Computed values

zincblende Si0.5Ge0.5, Mn_{i} center, an ordered alloy, charge 0, spin 3/2, about C3v symmetry, nucleus: Si with 4 Ge at 2.38 to 2.43 Å and 1 Mn at 2.53 Å, 2.53 Å from the atom with the most spin
functional: r2SCAN on HSE06 geometries
remark: the ground state is unsure
atomic spin population (Voronoi partitioning): 0.029 electrons

4H-SiC (space group P63mc), interstitial Ru, 4H polytype, charge +1, spin 1/2, about Cs symmetry, nucleus: Si with 4 C at 1.78 to 2.02 Å and 1 Ru at 2.14 Å, 2.14 Å from the atom with the most spin
functional: r2SCAN on HSE06 geometries
atomic spin population (Voronoi partitioning): 0.036 electrons

monoclinic hafnium oxide (space group #14), Ir_{Hf} center, charge +2, spin 3/2, about C1 symmetry, nucleus: Hf with 7 O at 2.02 to 2.40 Å, 3.39 Å from the atom with the most spin
functional: HSE06
remark: the ground state is unsure
atomic spin population (Voronoi partitioning): 0.003 electrons
PAW-sphere p spin population of the atom: 0.001 electrons
d-projected spin magnetization within the atom's PAW sphere: 0.001 electrons

hexagonal La2O3 (space group P-3m1), Ni on La's site, charge -2, spin 1/2, about C1 symmetry, nucleus: La with 7 O at 2.37 to 2.74 Å and 1 Ni at 3.00 Å, 3.0 Å from the atom with the most spin
functional: HSE06
atomic spin population (Voronoi partitioning): -0.007 electrons
PAW-sphere p spin population of the atom: -0.001 electrons
d-projected spin magnetization within the atom's PAW sphere: -0.003 electrons
N_f↑ − N_f↓ in the atom's PAW sphere: -0.001 electrons